With DFT-r2SCAN, we obtain for CeRuGe5 [I4/mcm] a volumetric mass density of 7.72 g/cm³, an E_hull (compound itself excluded from the hull) of 45 meV per atom, an E_coh of 4.64 eV/atom and a total density of states (TDOS) at EF of 0.44 per eV per atom. Calculations on Ni3(PO4)(P2O7) [P2_1/c] with r2SCAN+U yield a volumetric mass density of 3.78 g/cm³ and an E_hull (compound itself excluded from the hull) of 69 meV per atom. Calculations on HfTi3N4 [Cmmm] with DFT-r2SCAN yield a volumetric mass density of 7.80 g/cm³, an E_hull (compound itself excluded from the hull) of 31 meV per atom, an E_coh of 6.85 eV/atom and a total density of states (TDOS) at EF of 0.41 per eV per atom. With DFT-r2SCAN, we obtain for MgTeO4 [P2/c] a volumetric mass density of 5.43 g/cm³, an E_hull (compound itself excluded from the hull) of -54 meV per atom and an E_coh of 4.33 eV/atom. With DFT-r2SCAN, we obtain for LiCrS2 [P-3m1] a volumetric mass density of 3.24 g/cm³, an E_hull (compound itself excluded from the hull) of -80 meV per atom and an E_coh of 4.04 eV/atom. Experimentally, LiCrS2 (P-3m1) has a density of 3.26 g/cm³ (ordered NiAs type, X-ray density, X-ray diffraction). With r2SCAN+rVV10, we obtain for Cu2InGaS4 [I-42m] a volumetric mass density of 4.66 g/cm³, an E_hull (compound itself excluded from the hull) of 3 meV per atom and an E_coh of 3.95 eV/atom. With r2SCAN+U, we obtain for Ba2GdCu3O6 [P4/mmm] a volumetric mass density of 6.70 g/cm³ and an E_hull (compound itself excluded from the hull) of -14 meV per atom. Calculations on Ti3V [Pmmn] (no spin) with DFT-r2SCAN yield a volumetric mass density of 4.99 g/cm³, an E_coh of 4.59 eV/atom and a total density of states (TDOS) at EF of 0.961 per eV per atom. Calculations on Cd2MnTe3 [I-4m2] with DFT-r2SCAN yield a volumetric mass density of 5.41 g/cm³, an E_hull (compound itself excluded from the hull) of 8 meV per atom and an E_coh of 2.60 eV/atom. With r2SCAN+U, we obtain for Mn2FeNbO6 [R3] a volumetric mass density of 5.27 g/cm³ and an E_hull (compound itself excluded from the hull) of 36 meV per atom. With r2SCAN+rVV10, we obtain for NaSCN [Pnma] a volumetric mass density of 1.86 g/cm³, an E_hull (compound itself excluded from the hull) of 66 meV per atom and an E_coh of 4.63 eV/atom. In experiments on NaSCN (Pnma), the density is 1.73 g/cm³. With r2SCAN+U, we obtain for delafossite YCuO2 [R-3m] a volumetric mass density of 4.99 g/cm³ and an E_hull (compound itself excluded from the hull) of 16 meV per atom. With r2SCAN+U, we obtain for BaZnCoF7 [P2_1/c] a volumetric mass density of 4.96 g/cm³ and an E_hull (compound itself excluded from the hull) of 3 meV per atom. With DFT-r2SCAN, we obtain for KSbS2 [C2/c] a volumetric mass density of 3.13 g/cm³, an E_hull (compound itself excluded from the hull) of -30 meV per atom and an E_coh of 3.20 eV/atom. In the lab, KSbS2 (C2/c) shows a density of 3.19 g/cm³ (direct density measurement). Calculations on bridgmanite (magnesium metasilicate) with DFT-r2SCAN yield a volumetric mass density of 4.10 g/cm³, an E_hull (compound itself excluded from the hull) of 201 meV per atom and an E_coh of 5.85 eV/atom. Experimentally, it has a density of 4.108 g/cm³ (orthorhombic perovskite, single crystal, 298 K). Calculations on Ru4ZnSi3 [P4/mmm] with DFT-r2SCAN yield a volumetric mass density of 9.20 g/cm³, an E_hull (compound itself excluded from the hull) of 7 meV per atom, an E_coh of 5.63 eV/atom and a total density of states (TDOS) at EF of 0.44 per eV per atom.